Simulation summary

Calculations on the reaction SiH2Cl2(g) → SiHCl2* + H* (dissociative adsorption; SiHCl2 goes to the C atom and H to the Si atom) at an atom of a step's edge and the lower terrace's nearest (bare C and bare Si) on otherwise H-covered 4H-SiC(0001) with bilayer steps (2.62 nm² cell) with transition-state theory on rev-vdW-DF2//r2SCAN+rVV10 (remark: r2SCAN+rVV10 missed its lab check on barriers; a barrierless path may exist; a lower path may exist) yield a common logarithm of the barrier-crossing frequency per free site, in s⁻¹, from the gas at 1 Torr and 1100 °C of 2.7, a common logarithm of the barrier-crossing frequency per free site, in s⁻¹, from the gas at 1 Torr and 1350 °C of 2.6, a common logarithm of the barrier-crossing frequency per free site, in s⁻¹, from the gas at 1 Torr and 1600 °C of 2.5, a base-10 logarithm of the rate constant (s⁻¹) at 1100 °C, with the adsorbed state as the initial state of 11.8, a base-10 logarithm of the rate constant (s⁻¹) at 1350 °C, with the adsorbed state as the initial state of 11.9 and a base-10 logarithm of the rate constant (s⁻¹) at 1600 °C, with the adsorbed state as the initial state of 11.9.

With transition-state theory on PBEsol with r2SCAN+rVV10's prefactor, we obtain for an Al adatom on Al(110) (remark: the same calculation in r2SCAN+rVV10 missed its lab check on barriers) an adatom hop rate per path along the easy diffusion direction at 25 °C of 1800 s⁻¹, an adatom hop rate per path along the easy diffusion direction at 100 °C of 140000 s⁻¹, an adatom hop rate per path along the easy diffusion direction at 250 °C of 2e+07 s⁻¹ and an adatom hop rate per path along the easy diffusion direction at 400 °C of 3.1e+08 s⁻¹.

With r2SCAN+rVV10, we obtain for one NH3 molecule in hydrogenated a-Si containing 10 atomic percent hydrogen (represented by H12Si108) (at one cell's bottleneck, in a ring of 10 Si atoms, centred 1.32 Å from the nearest atom of the undisturbed glass, closest contact H to H 1.62 Å) (remark: a learned potential made the glass; for the intact gas, which may also react with the glass; a lower path may be missing) a distance covered in the barrier-crossing hop of 2.4 Å, a maximum net host-atom displacement Δr_max for the jump of 2.2 Å, an activation energy for that single hop out of the shallower well (coarser computational settings) of 0.56 eV and a single-hop migration barrier from the deeper site (coarser settings) of 1.27 eV.

Calculations on a near-interface N-Si2 dangling bond in the Si3N4/Si(001) system (1.6 Å into the amorphous Si3N4 from interface 1, total charge 0, reaction: N• + H2 → N-H + H) with r²SCAN (remark: one path at one site in one model; the bonds that change differ from those named; only H's modes are counted; not checked against measurements) yield a ZPE correction to Ea,fwd with ordinary hydrogen (protium) of -0.134 eV, a forward-barrier shift from zero-point motion with deuterium of -0.095 eV, a zero-point energy correction to the reverse barrier for hydrogen of -0.099 eV, a ZPVE correction to the reverse reaction barrier with D of -0.070 eV, a ΔZPE of reaction for H of -0.035 eV and a reaction ZPE change, products minus reactants, with D of -0.025 eV.

With ωB97M-V//ωB97X-D3(BJ), we obtain for gaseous SnCl2(OAc) (name: (acetato)dichlorotin) (remark: not checked against measurements) an adiabatic electron affinity (anion optimises to a rearranged structure) of 3.80 eV.

Calculations on intact adsorbed MoO2Cl2 on bare Ir(111) (coverage 0.98 per nm²) with r2SCAN on r2SCAN+rVV10 geometries (remark: partly dissociated, with a bond stretched by over 18%; at best metastable, as a reacted form is lower) yield a work function (WF) of the surface with the adsorbed species of 5.81 eV.

With harmonic transition-state theory on r2SCAN+rVV10//rev-vdW-DF2, we obtain for the dissociation of Mo((CH3)3CN)2* into Mo((CH3)3CN)* and (CH3)3CN* on Mo(110) (remark: the same calculation in rev-vdW-DF2 missed its lab check on barriers; a bond is so stretched that an adsorbate may be little more than its pieces; a ligand is bound by another atom than usual; the saddle is mainly another motion than the bond's breaking) a common logarithm of the rate constant of the back reaction in s⁻¹ per site, at 300 °C and unit coverages of 5.5.

Calculations on a vacuum-separated ZrO2 (101) slab containing 5 cation planes and constructed from the tetragonal structure (space group P42/nmc) (indexed on a 3.6 × 3.6 × 5.2 Å cell, with 1 H2O taken up on each face per 45 Å² cell) with r2SCAN+rVV10 (remark: not checked against measurements) yield an average M–OH bond length for surface OH coordinated to 2 cations of 2.23 Å and a mean QTAIM charge of surface OH with 2 nearest-neighbour cations of -0.71 e.

Calculations on gaseous WCl3(NH2)⁻ (quartet, anion of: amidotrichlorotungsten) with ωB97M-V//ωB97X-D3(BJ) (remark: the doublet is spin-contaminated, so the true gap may differ much) yield an electronic energy difference E(doublet) − E(quartet) of 0.24 eV.

Calculations on Ge on Si's site next to interstitial O in alpha-quartz SiO2 (P3221) (charge 0) with r²SCAN yield a q_Bader(O) for one atom 3.9 Å from the defect center of -1.63 e.

With ωB97M-V/SMD//B3LYP-D4 with no outer waters, we obtain for aqueous [Zn(C3H5NO2S)(H2O)2] (distorted trigonal bipyramidal, singlet, ligand bound by 1 amine N, 1 carboxyl O and 1 thiol S; ligand, in any protonation state: L-cysteinate) an energy of the highest occupied molecular orbital of -8.055 eV, an E(LUMO) (may correspond to a diffuse state) of 0.464 eV, a Gibbs energy of solvation in a continuum solvent of -209.3 kJ/mol and a dipole moment μ of 17.08 D.

With scalar-relativistic Hartree-Fock, we obtain for a single gas-phase pair of neutral Ru and La atoms (lowest electronic state found, spin-unrestricted) (remark: unlike r2SCAN's) a net number of unpaired spins at a separation of 0.7 Å of 3.